{"compound": "Zr single atom on a free-standing 1H-WS2 monolayer with a single O-for-S substitution in the top S layer", "method": "HSE06+rVV10 on r2SCAN+rVV10 geometries", "remark": "the same calculation in r2SCAN+rVV10 missed its lab check; a lower state that displaces an atom of the sheet isn't counted", "E_sheet + E_free atom − E_sheet+atom at the most stable site [eV]": 3.67, "energy at the most stable site relative to an adatom on the pristine sheet [eV]": -1.33}
{"compound": "RuAl", "space_group": "Pm-3m", "system": "interstitial N paired with interstitial O, CsCl type structure, 108-site supercell, 4.22 Å apart, sharing 1 host neighbour, N beside 2 Al and 4 Ru, O beside 2 Al and 3 Ru", "method": "r2SCAN", "remark": "not checked against measurements; the interaction reaches far, so further shells and periodic images may matter", "binding energy Eb (positive values indicate an attractive interaction) [eV]": -0.086}
{"compound": "Cu", "space_group": "Fm-3m", "system": "Ge_Cu-O_i pair, 108-site supercell, pair distance 1.87 Å, no shared host neighbors, O coordinated to 5 Cu", "method": "RPBE on rescaled r2SCAN geometries", "remark": "not checked against measurements", "binding energy Eb (positive values indicate an attractive interaction) [eV]": 0.014}